Task: estimate the HSE06+D3(BJ)//r2SCAN+rVV10 result for a 4-atom Cu cluster on α-cristobalite SiO2(101) with 4.9 single silanols per nm² (unreacted with the surface) (remark: the same calculation in r2SCAN+rVV10 missed its lab check; the flat form isn't level).
Answer: energy of the heaped or upright form less the flat-lying form 0.03 eV

Q: What does DFT-PBEsol give for Ag_3 on TiN(111) whose next N layer is fully replaced by O (unreacted with the surface) (remark: the same calculation in r2SCAN+rVV10 missed its lab check; an idealized termination)?
A: The energy of the heaped or upright form less the flat-lying form is -0.45 eV.